Simulation summary

r2SCAN+rVV10 run on (111) TlCsF₃ surface in Fm-3m finished: ionisation energy = 5.24 eV
r²SCAN run on (11-1) Ca₃Sr₂Si₂N₆ surface in C2/c finished: ionisation energy = 2.33 eV